Compound & Space group & Method & Remark & Density of states N(E) averaged over approximately E_F ± 0.4 eV [states/eV per atom] \\
\hline
Zr2Au & I4/mmm & GGA-PBE & doubtful: the average over energy may be far from the value at the Fermi level itself, and can even change the other way & 0.682 \\